Computed values

r2SCAN meta-GGA run on low-density a-InGaZnO₄ (ρ = 5.24 g/cm³), O atom (bonded to 3 Ga; 3.80 Å from the defect) at an O vacancy holding one H (charge +1; as H on metal; the missing O was bonded to 2 In and 1 Ga; nearest metals In at 2.0 Å, Ga at 2.0 Å, In at 2.1 Å, Ga at 3.0 Å and In at 3.5 Å) (remark: such values missed their lab check; a learned potential made the glass) finished: ¹⁷O quadrupolar coupling constant C_Q = 4.87 MHz, EFG tensor asymmetry = 0.40